With DFT-PBE, we obtain for monoclinic BiAsTe in #11 a calculated VBM–CBM gap of 0.0 eV.

Calculations on beta-Mg3As2 in P-3m1 with diffusion Monte Carlo on cohesion (with LDA's fixed nodes) yield a DMC cohesive energy of 2.79 eV per atom.

Measurements on VN (B1 rock-salt, Fm-3m) find a density of 6.102 g/cm³ (calculated from X-ray lattice constant). Measurements on VN (NaCl type, Fm-3m) find a cohesive energy of 6.24 eV per atom. Calculations on WC-type VN with DFT-PBE yield a mass density of 6.27 g/cm^3, a signed distance to the hull of all other phases (positive above) of -171 meV per atom, a cohesive energy (E_coh) of 6.49 eV per atom and a N(EF) of 0.14 per eV per atom.

Calculations on Sc2NiPtP2 in Pmc21 with DFT-r2SCAN yield an average volume per atom of 15 Å³/atom.